Simulation summary

With PBEsol+D3(BJ), we obtain for ordered Cs0.4Li0.6Br (C2/m) a calculated band gap of 4.25 eV.
Calculations on AlGa2In2N7Sc2 (Cm) with r²SCAN (remark: doubtful) yield a hole mass (harmonic mean over directions) of 0.930 m_e.
Calculations on the (100) surface of V5Ir (Cmmm) (8.5 Å film) with LDA (remark: doubtful: it includes the strain energy of another functional's geometry) yield a surface energy of 3.30 J/m2.
With PBEsol, we obtain for a slab cut parallel to the (110) plane of CrRh4 (around 13 Å thick, {210} surface in the parent cubic setting) a density of states within about 0.2 eV of the Fermi level of 1.322 states/eV per atom, a spin polarisation near the Fermi level of 14.98 % and a largest spin moment on one atom of 1.742 μB.
Calculations on Ca2Y3LuO8 (Cm) with PBEsol (remark: doubtful) yield a hole mass (harmonic mean over directions) of 1.396 m_e.
With r²SCAN+rVV10, we obtain for Cu substituting for Mn in MgMnC2O6 (R-3) (1 in 4) (remark: doubtful: the moment doesn't fit the electron count, so bands are partly filled on this k-mesh) a net spin moment of the cell of 15.75 μB and a largest spin moment on one atom of 4.397 μB.
Calculations on a (010) slab of BiInS2 (C2/m) (9.3-Å-thick slab) with HSE06 (remark: doubtful: it includes the strain energy of another functional's geometry) yield a surface energy of 0.36 J/m2.
Calculations on a (110) slab of SnV2 (I4/mmm) (4.6-Å-thick slab) with HSE06 yield a calculated band gap of 0.00 eV.
Calculations on CuGa2LaZn (I-4m2) with HSE06 yield a density of states within about 0.4 eV of the Fermi level of 0.331 states/eV per atom.
With HISS, we obtain for HfWAg (P4/nmm) a calculated band gap of 0.00 eV.
Calculations on Mg2ZnO3 (C2/c) with MACE-MPA-0 (machine-learned potential) yield a shear modulus (Hill average) of 93.27 GPa, a Young's modulus (Hill average) of 233.6 GPa, a Poisson's ratio (Hill average) of 0.252, a longitudinal speed of sound in a polycrystal of 7.848 km/s, a transverse speed of sound in a polycrystal of 4.517 km/s and an elastic Debye temperature of 697.7 K.
With r²SCAN+rVV10, we obtain for a (010) slab of AgBiNi3Sn2 (Cm) (6.3-Å-thick slab) a work function of 4.47 eV.
Calculations on tantalum at the titanium position in A15 IrTi3 (1 out of 24) with PET-OMat-S (machine-learned potential) yield a substitution energy of 0.12 eV.
With SevenNet-0 (machine-learned potential), we obtain for a sheet of Zr2TaS6 (C2/m) (1 layer) (remark: doubtful: it includes the strain energy of another functional's geometry) an energy of formation of -1.33 eV/atom.
With PBEsol, we obtain for CaMg4O6Sr (C2/m) a bulk modulus of 122 GPa.
Calculations on a (100) slab of Ru2V5 (C2/m) (4.6-Å-thick slab) with BEEF-vdW (remark: doubtful: it includes the strain energy of another functional's geometry) yield a surface energy of 3.16 J/m2.
With WC, we obtain for the (10-10) surface of BaMnP2Se8 (P-3) (10.5 Å film) a largest spin moment on one atom of 3.206 μB.
With HSE06, we obtain for the (100) surface of CoGa2Al6 (Immm) (8.2 Å film) a calculated band gap of 0.00 eV.
With PBEsol, we obtain for a neutral tin-on-zinc antisite in BaCaSn2Zn2 (P-3m1) (24-atom cell, μ_i = μ_i(pure element)) (remark: doubtful: it relaxed to a cell whose proportions differ from the given one's by over 8%) a defect formation energy of 0.39 eV.
With HSE06, we obtain for In substituting for Bi (9-fold site) in Ba10Bi4O3 (I4/mmm) (1 in 8) a substitution energy of 1.30 eV.
Calculations on Bi3Hf4Ni4Sb (Fmm2) with HSE06+D3(BJ) (remark: doubtful: the average over energy may be far from the value at the Fermi level itself, and can even change the other way) yield a density of states within about 0.4 eV of the Fermi level of 0.444 states/eV per atom.
With LDA, we obtain for Ge substituting for Ga (next to 1 As and 3 Sb) in In5Ga2As3Sb4 (Cm) (1 in 6) (remark: doubtful: it includes the strain energy of another functional's geometry) a substitution energy of 0.84 eV.
With optPBE-vdW, we obtain for a neutral missing zinc atom in In2ZnZr3 (P4/mmm) (supercell size: 24 atoms) a density of states within about 0.4 eV of the Fermi level of 0.789 states/eV per atom.
With r²SCAN+D3(BJ), we obtain for a (100) slab of Ag2La2O5 (C2/m) (12.3-Å-thick slab) a calculated band gap of 0.00 eV.
Calculations on niobium at the tantalum position in MnPt2Ta (P4/mmm) (1 out of 8) with TM yield a net spin moment of the cell of 15.62 μB and a largest spin moment on one atom of 2.676 μB.
Calculations on a (110) slab of AlCoHfIr (F-43m) (8.7-Å-thick slab) with r²SCAN (remark: doubtful: it includes the strain energy of another functional's geometry) yield a surface energy of 2.32 J/m2.
Calculations on indium at the tin position in CaMn2O6Sn (R3) (1 out of 4) with r²SCAN yield a net spin moment of the cell of 31 μB and a largest spin moment on one atom of 3.809 μB.
Calculations on GeSiCSn (Pmm2) with HSE06 yield a calculated band gap of 0.00 eV.
With TM, we obtain for NbCoTe2 (P3m1) (remark: doubtful: it includes the strain energy of another functional's geometry) an energy of formation of -0.46 eV/atom.
Calculations on a (100) slab of potassium cyanamide (C2/m) (10.9-Å-thick slab) with HSE06 yield a surface energy of 0.47 J/m2.
Calculations on BaGa2Ni (Cmcm) with r²SCAN+rVV10 yield a density of states within about 0.2 eV of the Fermi level of 0.563 states/eV per atom.
With r²SCAN, we obtain for CsCaBr3 (Cmcm) a lattice constant a of 4.341 Å, a lattice constant b of 14.91 Å and a lattice constant c of 11.19 Å.